{"formula": "amorphous GaZnO_x (Ga/Zn = 1/1)", "case": "O atom (bonded to 2 Ga and 1 Zn; 4.00 Å from the defect) at interstitial H (charge -1; as H on metal; nearest metals Ga at 1.5 Å, Zn at 2.1 Å, Ga at 2.7 Å, Zn at 2.9 Å and Ga at 3.1 Å)", "xc": "r2SCAN", "remark": "not checked against measurements; a learned potential made the glass; usually not the lowest form at this charge; includes a lasting rearrangement of the glass; without the cell's charged background, about 0.2 eV higher per unit of positive charge; with the core hole its sign may differ", "initial-state O 1s binding-energy shift (relative to its element's mean in the defect-free film) [eV]": 0.41, "initial-state O 1s binding-energy shift (relative to the same atom without the defect) [eV]": -0.03}
{"formula": "amorphous GaZnO_x (Ga/Zn = 2/1)", "case": "O atom (bonded to 2 Ga and 1 Zn; to 1 Ga and 2 Zn without the defect; 1.83 Å from the defect) at an O vacancy holding one H (charge -1; as H on metal; the missing O was bonded to 2 Ga and 1 Zn; nearest metals Zn at 1.8 Å, Ga at 1.8 Å, Ga at 2.4 Å, Ga at 3.0 Å and Ga at 3.2 Å)", "xc": "r2SCAN", "remark": "not checked against measurements; a learned potential made the glass; it may ionize in a larger cell; metals trap two of the electrons; without the cell's charged background, about 0.2 eV higher per unit of positive charge; with the core hole its sign may differ", "initial-state O 1s binding-energy shift (relative to its element's mean in the defect-free film) [eV]": -0.80, "initial-state O 1s binding-energy shift (relative to the same atom without the defect) [eV]": -0.16}
{"formula": "amorphous InGaZnO4 (cooled at 3 K/ps)", "case": "O atom (bonded to 2 In, 1 Ga and 1 Zn; to 2 In and 1 Ga without the defect; 2.63 Å from the defect) at an O vacancy holding two H (charge 0; as two H on metals; the missing O was bonded to 2 In and 2 Zn; nearest metals In at 2.0 Å, Zn at 2.0 Å, Zn at 2.2 Å, In at 2.7 Å and Ga at 3.3 Å)", "xc": "r2SCAN", "remark": "not checked against measurements; a learned potential made the glass; with the core hole its sign may differ", "initial-state O 1s binding-energy shift (relative to its element's mean in the defect-free film) [eV]": 0.02, "initial-state O 1s binding-energy shift (relative to the same atom without the defect) [eV]": -0.05}
{"formula": "amorphous InGaO_x (In/Ga = 3/1)", "case": "O atom (bonded to 3 In; 3.61 Å from the defect) at an O vacancy with one H 2.6 Å away (charge -1; as H on metal; the missing O was bonded to 3 In; the metals nearest to the vacant site are In at 1.6 Å, In at 2.2 Å, In at 2.5 Å, In at 2.8 Å and Ga at 3.0 Å)", "xc": "r2SCAN", "remark": "not checked against measurements; a learned potential made the glass; it may ionize in a larger cell; metals trap two of the electrons, and in HSE06 such forms are almost never as stable as charge +1; without the cell's charged background, about 0.2 eV higher per unit of positive charge; with the core hole its sign may differ", "initial-state O 1s binding-energy shift (relative to its element's mean in the defect-free film) [eV]": -0.67, "initial-state O 1s binding-energy shift (relative to the same atom without the defect) [eV]": -0.04}
{"formula": "amorphous In-Ga oxide (In:Ga = 1:5)", "case": "O atom (bonded to 3 Ga; 2.67 Å from the defect) at an O vacancy holding one H (charge -1; as H on metal; the missing O was bonded to 1 In and 2 Ga; nearest metals Ga at 1.4 Å, Ga at 1.6 Å, In at 2.4 Å, Ga at 2.9 Å and Ga at 3.4 Å)", "xc": "r2SCAN", "remark": "not checked against measurements; a learned potential made the glass; metals trap two of the electrons, and in HSE06 such forms are almost never as stable as charge +1; without the cell's charged background, about 0.2 eV higher per unit of positive charge; with the core hole its sign may differ", "initial-state O 1s binding-energy shift (relative to its element's mean in the defect-free film) [eV]": 0.11, "initial-state O 1s binding-energy shift (relative to the same atom without the defect) [eV]": -0.16}
{"formula": "In-Ga-Zn oxide (amorphous, 1:3:2 metal atomic ratio)", "case": "O atom (bonded to 2 Ga and 1 Zn; 3.56 Å from the defect) at an O vacancy holding one H (charge +1; as H on metal; the missing O was bonded to 1 Ga and 3 Zn; nearest metals Zn at 1.9 Å, Zn at 1.9 Å, Ga at 2.4 Å, Zn at 3.0 Å and Ga at 3.4 Å)", "xc": "r2SCAN", "remark": "not checked against measurements; a learned potential made the glass; without the cell's charged background, about 0.2 eV higher per unit of positive charge; with the core hole its sign may differ", "initial-state O 1s binding-energy shift (relative to its element's mean in the defect-free film) [eV]": 0.30, "initial-state O 1s binding-energy shift (relative to the same atom without the defect) [eV]": 0.09}
{"formula": "amorphous In-Zn oxide (In:Zn = 2:1)", "case": "O atom (bonded to 3 In and 1 Zn; 3.97 Å from the defect) at an O vacancy holding one H (charge -1; as H on metal; the missing O was bonded to 3 In; nearest metals In at 1.7 Å, In at 1.9 Å, In at 2.2 Å, In at 3.3 Å and In at 3.7 Å)", "xc": "r2SCAN", "remark": "not checked against measurements; a learned potential made the glass; it may ionize in a larger cell; metals trap two of the electrons, and in HSE06 such forms are almost never as stable as charge +1; without the cell's charged background, about 0.2 eV higher per unit of positive charge; with the core hole its sign may differ", "initial-state O 1s binding-energy shift (relative to its element's mean in the defect-free film) [eV]": -0.07, "initial-state O 1s binding-energy shift (relative to the same atom without the defect) [eV]": -0.07}
{"formula": "amorphous Ga-Zn oxide (Ga:Zn = 1:5)", "case": "O atom (bonded to 4 Zn; 2.80 Å from the defect) at an O vacancy with one H 2.4 Å away (charge -1; as H on metal; the missing O was bonded to 4 Zn; the metals nearest to the vacant site are Zn at 1.6 Å, Zn at 1.6 Å, Zn at 1.8 Å, Zn at 2.3 Å and Zn at 3.2 Å)", "xc": "r2SCAN", "remark": "not checked against measurements; a learned potential made the glass; the structure isn't a minimum in HSE06; it may ionize in a larger cell; metals trap two of the electrons, and in HSE06 such forms are almost never as stable as charge +1; without the cell's charged background, about 0.2 eV higher per unit of positive charge; with the core hole its sign may differ", "initial-state O 1s binding-energy shift (relative to its element's mean in the defect-free film) [eV]": 0.03, "initial-state O 1s binding-energy shift (relative to the same atom without the defect) [eV]": 0.17}
{"formula": "In-Ga-Zn oxide (amorphous, 5:1:3 metal atomic ratio)", "case": "O atom (bonded to 2 In and 2 Zn; 2.99 Å from the defect) at an O vacancy with one H 3.0 Å away (charge -1; as H on metal; the missing O was bonded to 1 Ga and 2 Zn; the metals nearest to the vacant site are Ga at 1.6 Å, Zn at 1.7 Å, Zn at 2.0 Å, Zn at 3.0 Å and Zn at 3.2 Å)", "xc": "r2SCAN", "remark": "not checked against measurements; a learned potential made the glass; it may ionize in a larger cell; metals trap two of the electrons, and in HSE06 such forms are almost never as stable as charge +1; without the cell's charged background, about 0.2 eV higher per unit of positive charge; with the core hole its sign may differ", "initial-state O 1s binding-energy shift (relative to its element's mean in the defect-free film) [eV]": 0.16, "initial-state O 1s binding-energy shift (relative to the same atom without the defect) [eV]": -0.09}
{"formula": "amorphous In-Ga-Zn oxide (In:Ga:Zn = 2:1:3)", "case": "O atom (bonded to 2 Ga and 1 Zn; to 1 In, 2 Ga and 1 Zn without the defect; 3.49 Å from the defect) at an O vacancy (charge +2; the missing O was bonded to 3 In and 1 Ga; nearest metals In at 2.2 Å, In at 2.3 Å, In at 2.5 Å, Ga at 2.6 Å and Ga at 3.1 Å)", "xc": "r2SCAN", "remark": "not checked against measurements; a learned potential made the glass; without the cell's charged background, about 0.2 eV higher per unit of positive charge; with the core hole its sign may differ", "initial-state O 1s binding-energy shift (relative to its element's mean in the defect-free film) [eV]": 0.73, "initial-state O 1s binding-energy shift (relative to the same atom without the defect) [eV]": -0.23}
{"formula": "Ga2O3 in the amorphous state", "case": "O atom (bonded to 3 Ga; 2.96 Å from the defect) at an O vacancy (charge 0; the missing O was bonded to 3 Ga; nearest metals Ga at 1.6 Å, Ga at 1.8 Å, Ga at 2.1 Å, Ga at 3.1 Å and Ga at 3.3 Å)", "xc": "r2SCAN", "remark": "not checked against measurements; a learned potential made the glass; with the core hole its sign may differ", "initial-state O 1s binding-energy shift (relative to its element's mean in the defect-free film) [eV]": -0.33, "initial-state O 1s binding-energy shift (relative to the same atom without the defect) [eV]": -0.08}
{"formula": "amorphous Ga-Zn oxide (Ga:Zn = 5:1)", "case": "O atom (bonded to 3 Ga; 3.60 Å from the defect) at an O vacancy (charge +2; the missing O was bonded to 4 Ga; nearest metals Ga at 2.0 Å, Ga at 2.1 Å, Ga at 2.3 Å, Ga at 2.4 Å and Ga at 3.6 Å)", "xc": "r2SCAN", "remark": "not checked against measurements; a learned potential made the glass; without the cell's charged background, about 0.2 eV higher per unit of positive charge; with the core hole its sign may differ", "initial-state O 1s binding-energy shift (relative to its element's mean in the defect-free film) [eV]": -0.32, "initial-state O 1s binding-energy shift (relative to the same atom without the defect) [eV]": -0.34}